| crystal | space group | case | method | remark | surface energy per unit area [J/m2] |
|---|---|---|---|---|---|
| tetragonal Hf5C4N(001) surface | I4/m | 9.2 Å thick film | optB88-vdW | doubtful: it includes the strain energy of another functional's geometry | 2.14 |